Simulation summary

crystal; space group; functional; remark; energy of mixing from In2GaAlP4 and In2GaAlSb4 in the I-4 structure [meV/atom]
AlGaIn₂Sb₃P; P1; PBEsol+D3(BJ); doubtful: it includes the strain energy of another functional's geometry; 20.26